DFT results

Within r²SCAN, the Ga2Fe5Si (001) surface [I4/mmm] (Ga-terminated, with 2 Fe beneath) is found to have a direction-averaged surface stress (tensile positive) of 1.7 N/m.

Within r²SCAN+rVV10, the B1 ThAs (110) surface (ThAs-terminated, with ThAs beneath) is found to have a direction-averaged surface stress (tensile positive) of 1.3 N/m.

Within r²SCAN, the (101) surface of Ag4TeS5 [I4/m] (ending in half a plane of S over Ag, S and Ag) is found to have a direction-averaged surface stress (tensile positive) of 0.2 N/m.

the VSnO2 (10-11) surface [R-3m] (terminated by half a plane of Sn, with O beneath) was studied in r²SCAN, where its direction-averaged surface stress (tensile positive) equals 1.3 N/m.

the Ru3LaSi2 (0001) surface [P6/mmm] (terminated by half a plane of Ru, with LaSi2 beneath) was studied in r²SCAN, where its direction-averaged surface stress (tensile positive) equals 2.6 N/m.

the ZnCd2Se2S (100) surface [Cmc2_1] (CdSe-terminated, with ZnS beneath) was studied in r²SCAN+rVV10, where its direction-averaged surface stress (tensile positive) equals 0.6 N/m.

Within r²SCAN, the (110) surface of A15 V3Ir [Pm-3n] (ending in half a plane of V over V and Ir) is found to have a direction-averaged surface stress (tensile positive) of 2.2 N/m.

Within r²SCAN, the In4Rh2Y5 (010) surface [Pbam] (terminated by half a plane of Y, with In beneath) is found to have a direction-averaged surface stress (tensile positive) of 0.8 N/m.

Within r²SCAN, the (210) surface of YPdZn [Pnma] (ending in Pd over Y) is found to have a direction-averaged surface stress (tensile positive) of 0.9 N/m.

Within r²SCAN+rVV10, the (201) surface of Tb6IrBr10 [P-1] (ending in TbBr3 (out of Tb6IrBr10) over Tb5IrBr7 (out of Tb6IrBr10) and Tb6IrBr10) is found to have a direction-averaged surface stress (tensile positive) of 0.0 N/m.

The (010) face of rammelsbergite (NiAs2) [Pnnm] (As-terminated, with Ni beneath) was studied in r²SCAN, where its direction-averaged surface stress (tensile positive) equals 0.7 N/m.

the WTaB (001) surface [Cmcm] (terminated by half a plane of WTaB, with WTaB beneath) was studied in r²SCAN, where its direction-averaged surface stress (tensile positive) equals 3.6 N/m.

the Mo3V3Sb2 (10-11) surface [R32] (terminated by half a plane of V, with VMoSb beneath) was studied in r²SCAN, where its direction-averaged surface stress (tensile positive) equals 2.2 N/m.

the Pd2Ti (001) surface [I4/mmm] (Pd-terminated, with Ti beneath) was studied in r²SCAN, where its direction-averaged surface stress (tensile positive) equals 2.3 N/m.

Within r²SCAN, the MnNbSi (10-10) surface [P-62m] (Nb-terminated, with Si beneath) is found to have a direction-averaged surface stress (tensile positive) of 0.6 N/m.

the CuAs2 (001) surface [P2_1/c] (CuAs-terminated, with As beneath) was studied in r²SCAN, where its direction-averaged surface stress (tensile positive) equals 1.0 N/m.